First-principles data

1. Er₂Ru₃Si₅ (space group Ibam): DFT (r2SCAN) volume per atom 16 A^3/atom
2. TaCoAs (space group Pnma): DFT (r2SCAN) calculated VBM–CBM gap 0.0 eV